Simulation summary

When orthorhombic Pb₂GeHgTe₄ [Cmmm] is calculated with r2SCAN, the average volume per atom is 31.5 Å³ per atom. When rhombohedral NiCuO₂ [R3̄m] is calculated with r2SCAN, the average volume per atom is 10.3 Å³ per atom.